At the r2SCAN level, VMnIn in #107 shows an E_f of 0.2 eV atom⁻¹.